Calculated properties

The initial uptake of tetrakis(dimethylamido)hafnium after the inhibitor acetic acid (100 Pa; a full layer wherever it stays) on pristine Cu(111) compared to a-SiO2 with a surface OH density of 4.1 per nm² (gas-phase precursor at a pressure of 10 Pa) was studied in transition-state theory on optB88-vdW//r2SCAN+rVV10 (no better than guessing on published processes) (remark: r2SCAN+rVV10 missed its lab check on sticking probabilities; first steps on ideal surfaces, not a film's selectivity; one patch of a glass that a learned potential made; the limits are for a further step that takes 1 s or no time; the slab has a lower form; this approach missed its lab check on selectivity; uptake on Cu(111) is rough; uptake on SiO2 is rough), where its lower bound on the orders of magnitude by which uptake is faster on Cu(111) than on SiO2 at 150 °C equals -16.6 and its upper bound for the uptake rate on Cu(111) relative to that on SiO2, as log10, at 150 °C equals -7.6.